Al2GaScN4 (P-42m); WC; hole mass (harmonic mean over directions): 2.980 m_e
HgBeGe2P4 (I-4); r2SCAN (remark: without LO-TO splitting); highest zone-center phonon: 524 cm⁻¹
ZnMnLa2N (P4/mmm); HSE06; volume: 21.7 Å³ per atom
ZnLiNaSiSe4 (Pc); PBEsol; shear modulus (Hill average): 11.38 GPa; Young's modulus (Hill average): 30.72 GPa; Poisson's ratio (Hill average): 0.350; longitudinal speed of sound in a polycrystal: 3.639 km/s; transverse speed of sound in a polycrystal: 1.749 km/s
PdHfSi (P-6m2); LDA; density of states within about 0.4 eV of the Fermi level: 0.383 states/eV per atom
Al4N3P (Pm); PBEsol+D3(BJ) (remark: doubtful: it includes the strain energy of another functional's geometry); formation energy: -1.04 eV per atom
Sb3Se2 (R-3m), (0001) in-plane biaxial strain of -1.2%; GAM; density of states within about 0.2 eV of the Fermi level: 0.787 states/eV per atom; energy relative to the unstrained cell: 1.268 meV/atom; mean in-plane stress, positive in tension: -0.563 GPa
VZrHf2N4 (Pmmm); PBEsol; lowest optical phonon at the zone centre (negative if imaginary): 119.6 cm⁻¹
V2HfN (P4/nmm); PET-OMat-S (machine-learned potential); bulk modulus: 201 GPa
Rb5AgO2Te (P4/mmm); r2SCAN; density: 3.756 g/cm³; mean distance to the nearest neighbour: 2.663 Å; lattice constant a: 5.657 Å; lattice constant c: 9.600 Å; mean distance from Rb to its 2 nearest neighbours: 2.832 Å
Zr4CdGa (I422); PBEsol; volume: 20.7 Å³ per atom
GaAl2SbAs2 (Imm2); LDA; hole mass (harmonic mean over directions): 0.175 m_e; shear modulus (Hill average): 38.02 GPa; Young's modulus (Hill average): 96.34 GPa; Poisson's ratio (Hill average): 0.267; Vickers hardness (empirical estimate): 5.742 GPa